Computed values

| Compound | Symmetry | System | Theory | Remark | Result |
|---|---|---|---|---|---|
| MnCr2GeS6 | R3, No. 146 | - | PBEsol | - | density of states within about 0.4 eV of the Fermi energy 0.460 states/eV per atom; spin polarization near EF -58.91 %; largest on-site spin moment 2.457 μB |
| D019 Ti3In | P63/mmc, No. 194 | point defect Pb(In), substitution level 1/6 | HSE06 | - | density of states within about 0.4 eV of the Fermi energy 0.610 states/eV per atom |
| Zr5TaC2N4 | P-6m2 | neutral C vacancy, 48-atom cell | r2SCAN+D3(BJ) | - | density of states within about 0.4 eV of the Fermi energy 0.256 states/eV per atom |
| epsilon-Fe5Al8 | - | point defect Mo(Al) (12-fold site), substitution level 1/16 | r2SCAN | - | density of states within about 0.4 eV of the Fermi energy 0.487 states/eV per atom; spin polarization near EF -39.86 %; largest on-site spin moment 2.428 μB |
| Sr2AgCu3P4 | C222, No. 21 | - | BEEF-vdW | - | density of states within about 0.4 eV of the Fermi energy 0.367 states/eV per atom |
| MgSc4In3 | Pmma | neutral In vacancy (site 3 of 3), 32-atom cell | PBEsol | - | density of states within about 0.4 eV of the Fermi energy 0.895 states/eV per atom |
| Sr5Cu3 | Fmmm, No. 69 | neutral point defect Vac(Cu) (9-fold site), supercell of 32 atoms | vdW-DF | - | density of states within about 0.4 eV of the Fermi energy 0.734 states/eV per atom |
| L10 VIr | P4/mmm, No. 123 | point defect Ru(Ir), substitution level 1/16 | PBEsol | - | density of states within about 0.4 eV of the Fermi energy 1.078 states/eV per atom |
| Pd4Si | Fdd2 | Ge substituting for Si, 12.5% Ge | r2SCAN-L | doubtful: the cells may differ in a second way, such as a distortion that only some of them made, so their differences needn't come from the stated change | density of states within about 0.4 eV of the Fermi energy 0.466 states/eV per atom |
| Sc3Se | P1, No. 1 | neutral point defect C(i), supercell of 32 atoms | r2SCAN | - | density of states within about 0.4 eV of the Fermi energy 0.969 states/eV per atom |
| InB2P2As | P3m1, No. 156 | point defect Ge(As), substitution level 1/4 | optB88-vdW | - | density of states within about 0.4 eV of the Fermi energy 0.104 states/eV per atom |
| Ru4Rh | P-3m1, No. 164 | point defect Au(Ru) (site 4 of 4), dopant: Au, 12.5% | PBEsol | - | density of states within about 0.4 eV of the Fermi energy 0.919 states/eV per atom |
| TaCu2Al | P4mm, No. 99 | point defect Cd(Al), substitution level 1/8 | HSE06 | - | density of states within about 0.4 eV of the Fermi energy 0.310 states/eV per atom |
| Hf3C2Sb | P63/mmc, No. 194 | - | MS0 | - | density of states within about 0.4 eV of the Fermi energy 0.324 states/eV per atom |
| Mg5Ag2Zn | Pbam | - | HISS | - | density of states within about 0.4 eV of the Fermi energy 0.243 states/eV per atom |
| La2Au4InGa3 | P-4m2, No. 115 | neutral point defect La(i), supercell of 30 atoms | r2SCAN | - | density of states within about 0.4 eV of the Fermi energy 0.441 states/eV per atom |
| Co3Ni5 | P2/m | - | HSE06 | doubtful: the cells may be in different spin or electronic states, so their differences needn't come from the stated change | density of states within about 0.4 eV of the Fermi energy 0.288 states/eV per atom; spin polarization near EF -32.69 %; largest on-site spin moment 2.179 μB |
| W2Co3Cu3 | R32 | - | PBEsol | - | density of states within about 0.4 eV of the Fermi energy 0.639 states/eV per atom |
| La2MnReIn10 | I4/mmm, No. 139 | - | rMS-RPBEl | - | density of states within about 0.4 eV of the Fermi energy 0.549 states/eV per atom; spin polarization near EF -25.97 %; largest on-site spin moment 3.388 μB |
| Hf4ZnC2Sb | P-6m2, No. 187 | - | r2SCAN | - | density of states within about 0.4 eV of the Fermi energy 0.444 states/eV per atom |
| LaAg3In2 | P63/mmc | neutral La vacancy, 36-atom cell | r2SCAN | doubtful | density of states within about 0.4 eV of the Fermi energy 0.435 states/eV per atom |
| MnNiSTe | R3m, No. 160 | neutral point defect Vac(Te), supercell of 28 atoms | r2SCAN+rVV10 | doubtful: the cells may be in different spin or electronic states, so their differences needn't come from the stated change | density of states within about 0.4 eV of the Fermi energy 0.439 states/eV per atom; spin polarization near EF 44.16 %; M_tot per cell 29 μB |
| TaWIr6 | P4/mmm, No. 123 | - | HSE06 | - | density of states within about 0.4 eV of the Fermi energy 0.336 states/eV per atom |
| ScIr2In | P4/mmm, No. 123 | - | r2SCAN | - | density of states within about 0.4 eV of the Fermi energy 0.212 states/eV per atom |